Calculated properties

Within r²SCAN+rVV10, cubic Be2Ta (Fd-3m, cubic) is found to have a calculated bandgap energy of 0.00 eV. Within HSE06 hybrid DFT, rhombohedral WLa6O12 (R-3, rhombohedral) is found to have a calculated smallest valence-to-conduction band separation at the same k-point of 4.63 eV and a calculated SOC-corrected band gap of 4.49 eV. In experiments on RbClO4 (Pnma), the density is 3.014 g/cm³ (orthorhombic, single crystal). Within r²SCAN+rVV10, orthorhombic RbClO4 (Pnma, orthorhombic) is found to have a volumetric mass density of 3.20 g/cm^3, a signed distance to the hull of all other phases (positive above) of 15 meV per atom and an atomization energy per atom of 3.01 eV atom⁻¹. Within r2SCAN meta-GGA, rhombohedral YTlTe2 (R-3m, rhombohedral) (temperature: 900, carriers: electrons, doping: 19) is found to have a thermoelectric power factor (PF) anisotropy ratio, best/worst axis, with electron doping optimised for the best axis (AMSET, T = 900 K) of 28.5, a peak dimensionless figure of merit for electron carriers at 900 K with an assumed phonon thermal conductivity κph of 0.98, a conduction-band deformation potential of 2.0 eV and an electronic contribution to the dielectric constant as entered in AMSET of 8.9. Within r2SCAN meta-GGA, the (20-1) surface of Cu2ZnIn2S5 (Cm) is found to have a γ_surf of 0.57 J m-2. orthorhombic Ga3Sr4Ge (Pmm2, orthorhombic) was studied in r2SCAN meta-GGA, where its volume per atom equals 30.6 Å3/atom. Within r²SCAN+rVV10, the (10-14) facet of 3R-CaSi2 (R-3m, rhombohedral) is found to have a vacuum work function of 3.32 eV. Within r2SCAN meta-GGA, hexagonal VSe (P63/mmc, hexagonal) is found to have a ΔHf of -1.06 eV atom⁻¹. Within MPB, on r²SCAN with the gap of HSE06, LaLuO3 (Pnma) is found to have a smallest distance between the centers of two waveguides for 532 nm light of 954 nm. Within HSE06 hybrid DFT, rhombohedral ZnCd4O5 (R3m, rhombohedral) is found to have a magnetic moment of 0.00 μ_B/atom. monoclinic Al2IrSi2 (C2/m, monoclinic) was studied in DFT (PBEsol), where its hardening of the highest Raman-active phonon for 1% linear compression equals 22.9 cm⁻¹. Within GLLB-SC, triclinic InZn3CuS5 (P1, triclinic) is found to have a calculated bandgap Eg from the GLLB-SC potential of 2.32 eV.